DFT results

compound; space group; system; theory; remark; result; measured
ordered Hg0.5Zn0.5Te; P-4m2; keeping the CdZnTe2 lattice; GGA-PBE; without LO-TO splitting; highest phonon wavenumber at q = 0 (without LO–TO splitting) 160 cm^-1; -
ScGaO3; R3c; on the lattice of InGaO3; LDA; doubtful; direction-averaged hole mass mh (harmonic mean) 1.982 m₀; -
ScAlP2; P3m1; at 4 GPa; LDA; -; "mean electronic dielectric constant ε∞ 9.300; directionally averaged long-wavelength refractive index 3.050"; -
Nb4TiN5; I4/mmm; -; MACE-MPA-0 (machine-learned potential); -; K0 283 GPa; -
Ag3In; P-3m1; -; WC; doubtful; "DOS within ~0.2 eV of EF 0.270 states/eV per atom; mean Fermi speed 11.71 10⁵ m/s"; -
Ga2AlP3; P3m1; -; LDA; -; direction-averaged hole mass mh (harmonic mean) 0.235 m₀; -
CsKPtF6; F-43m; +2% uniaxial strain parallel to [111]; GGA-PBE; -; "ΔE vs. the undeformed cell -0.060 meV atom⁻¹; uniaxial stress σ (positive in tension) -0.074 GPa"; -
HgI; Fm-3m; -; r²SCAN+D3(BJ); -; "mass density 8.198 g/cm³; avg. NN distance rNN 3.213 angstrom; a-axis length 6.426 angstrom; shortest interatomic distance involving Hg 3.213 angstrom"; HgI (tetragonal, I4/mmm): density 7.7 g/cm³